RuNiAl₂(110) surface (space group No. 123), film thickness 6.3 Å / vdW-DF-cx (remark: doubtful: it includes the strain energy of another functional's geometry) / E_surf: 2.43 J m⁻²
Sb₄SeTe₅ (space group No. 2), neutral vacancy on the Te sublattice (site 1 of 3), 30 atoms per supercell / r2SCAN+D3(BJ) / average nearest-neighbor outward relaxation at the defect site: -0.165 angstrom / largest host-atom relaxation distance: 0.436 angstrom
Se (space group No. 152) / LDA / largest normal-mode wavenumber at the simulation cell's Brillouin-zone center: 217.5 cm⁻¹
Sb₂STe₂ (space group No. 160), sheet, 2 ML / PBE+D3(BJ) (remark: doubtful) / electron affinity: 5.33 eV